DFT results

DFT (r2SCAN) gives monoclinic Ta2NiAs(001) in P21/m (treated as non-magnetic) a WF of 3.52 eV.

DFT (r2SCAN) gives hexagonal ZrPdZn(10-13) in P63/mmc a WF of 3.88 eV.

DFT-LDA predicts that hexagonal ZrTi2(20-21) in P6/mmm has a WF of 3.52 eV.

DFT (r2SCAN) predicts that tetragonal Sc2Ir5BeB2(311) in P4/mbm has a WF of 4.49 eV.

DFT (r2SCAN) gives orthorhombic NbRhSi(112) in Pnma a WF of 4.59 eV.

DFT (PBEsol) gives the (112) surface of HfPtGe in Pnma a WF of 4.50 eV.

DFT (r2SCAN) gives hexagonal Ti2Ni3Be(10-10) in P63/mmc a WF of 4.13 eV.

DFT (r2SCAN) gives orthorhombic GdCo2Ni2B(111) in Cmmm a WF of 3.68 eV.

DFT (r2SCAN) predicts that tetragonal Mn2Fe(110) in I4/mmm has a WF of 4.36 eV.

DFT (r2SCAN) gives the (041) surface of La2Cu2Ag in Cmmm a WF of 2.95 eV.

r2SCAN+rVV10 predicts that tetragonal Sc3Ir5Si2(201) in P4/mbm has a WF of 3.98 eV.

DFT (r2SCAN) predicts that tetragonal Hf5Hg3(111) in I4/mcm has a WF of 4.05 eV.

DFT (PBEsol) predicts that tetragonal Tc5Si3(111) in I4/mcm has a WF of 4.70 eV.

DFT (r2SCAN) predicts that orthorhombic lanthanum cuprate(131) in Cmce has a WF of 4.45 eV.

DFT (r2SCAN) gives the (010) surface of Sc5HfN5 in C2/m a WF of 2.31 eV.

DFT (r2SCAN) gives tetragonal NdNi2Ge2(105) in I4/mmm (treated as non-magnetic) a WF of 3.74 eV.

DFT (r2SCAN) gives tetragonal Pd7InGe2(118) in I4/mmm a WF of 4.68 eV.

DFT (r2SCAN) predicts that tetragonal Nb4CuSi(221) in P4/mcc has a WF of 4.06 eV.

DFT (r2SCAN) predicts that CeMg2Si2-type BaPd2As2(112) has a WF of 3.38 eV.

r2SCAN+rVV10 predicts that the (311) surface of Sc6Ga2O in Fm-3m has a WF of 3.47 eV.

DFT (r2SCAN) gives monoclinic ScTi2O5(112) in C2/c a WF of 3.95 eV.

DFT (r2SCAN) gives the (31-1) surface of La2Al7 in C2/m a WF of 3.75 eV.

DFT (r2SCAN) predicts that tetragonal Rh5HgGa4(105) in P4/mmm has a WF of 4.83 eV.

DFT (r2SCAN) predicts that the (041) surface of Cu2Au5Al in Pbam has a WF of 4.98 eV.